Calculated properties

| Crystal | Symmetry | Case | Functional | Remark | net magnetization [Bohr magnetons per atom] |
|---|---|---|---|---|---|
| LaNd2SnO | P4/mmm | (001) biaxial strain, ε = -2% | HISS | doubtful: the cells may be in different spin or electronic states, so their differences needn't come from the stated change | 1.4 |
| CuCoP2O7 | C2 | under 8 GPa pressure | LDA+U | doubtful | 0.4 |